DFT results

We ran hybrid DFT (HSE06) on LaRh2Pd4 (space group I4/mmm, no. 139) and found that its density of states within about 0.2 eV of the Fermi level is 0.625 states/eV per atom, its shear modulus (Hill average) is 47.97 GPa, its Young's modulus (Hill average) is 130.5 GPa, its elastic constant C11 is 195.8 GPa, its elastic constant C12 is 154.3 GPa and its elastic constant C13 is 111.6 GPa.
When hafnium ditelluride (HfTe2) (space group P63mc, no. 186) is calculated with optB88-vdW, the density of states within about 0.2 eV of the Fermi level is 0.232 states/eV per atom.
We ran hybrid DFT (HSE06) on YCuC2 (space group Amm2, no. 38) and found that its density of states within about 0.2 eV of the Fermi level is 0.160 states/eV per atom and its mean Fermi velocity is 6.890 10⁵ m/s.
When Al5N2As3 (space group R3m, no. 160) is calculated with hybrid DFT (HSE06), the density of states within about 0.2 eV of the Fermi level is 0.033 states/eV per atom.